{"compound": "HgSnZnMgTe4", "space_group": "C2", "method": "HSE06", "remark": "doubtful: it includes the strain energy of another functional's geometry", "mixing enthalpy with respect to I-42m MgZnHg2Te4 and I-42m MgZnSn2Te4 [meV/atom]": 11.58}